DFT results

## W3Si5C8 (Pm, no. 6)
DFT (PBEsol) results
density of states within about 0.4 eV of the Fermi level: 0.361 states/eV per atom

## alpha-As2Te3 (C2/m, no. 12), cobalt replacing arsenic (CoAs) (6-fold site), 1 in 12
r²SCAN+rVV10 results
substitution energy: -0.2 eV

## TiCuAl6 (P4/mmm), neutral Al vacancy (next to 8 Al and 4 Cu), 32-atom cell
DFT (PBEsol) results
density of states within about 0.4 eV of the Fermi level: 0.495 states/eV per atom

## MgBe2Zn2S5 (R3m, no. 160), gallium replacing zinc (GaZn) (site 2 of 2), 1 in 6
DFT (r2SCAN) results
substitution energy: 2.1 eV